{"formula": "CdClI", "sg": "P2_1/m", "case": "uniaxial strain ε = +1.2% along [001]", "xc": "TASK", "effective mass of electrons [m0]": 0.88}
{"formula": "MgCd5S6 (magnesium cadmium sulfide)", "sg": "C222", "xc": "r2SCAN", "effective mass of electrons [m0]": 0.18}
{"formula": "Ca3Mg2Cu2As4 (calcium magnesium copper arsenide)", "sg": "P-3m1", "xc": "SCAN", "effective mass of electrons [m0]": 0.42}
{"formula": "CsCl-type magnesium oxide", "case": "P = 12 GPa", "xc": "WC", "effective mass of electrons [m0]": 0.30}
{"formula": "C10H8Cl2F2N2Pt", "sg": "P-1", "case": "P = 1 GPa", "xc": "LDA", "effective mass of electrons [m0]": 1.97}
{"formula": "C5N4", "sg": "R3c", "case": "at 2 GPa", "xc": "rev-vdW-DF2", "effective mass of electrons [m0]": 1.78}
{"formula": "CoI3 (cobalt iodide)", "sg": "C2/m", "case": "uniaxial strain ε = +1.6% along [010]", "xc": "GLLB-SC", "remark": "doubtful", "effective mass of electrons [m0]": 1.14}
{"formula": "Na3AuS2 (sodium gold sulfide)", "sg": "R32", "case": "using the Ag3AuS2 cell parameters", "xc": "HSE12s", "effective mass of electrons [m0]": 0.54}